- GaNbZr (P4/nmm, #129): hybrid DFT (HSE06) average DOS within approximately ±0.4 eV of the Fermi level 0.649 states/eV per atom